Computed values

Crystal  Symmetry  Functional  Reflectance at 450 nm [%]  Reflectance at 550 nm [%]  Reflectance at 633 nm [%]  Reflectance at 650 nm [%]
In₅CuIrLa  Imm2, No. 44  r2SCAN  57  58  60  61
CoV₃Zr₂  R-3m, No. 166  r2SCAN  55  61  63  64
Sn₃AgPd₄Sr₂  P-4m2, No. 115  r2SCAN  45  57  67  68
Sr3Si5  Cmcm  r2SCAN  42  40  38  38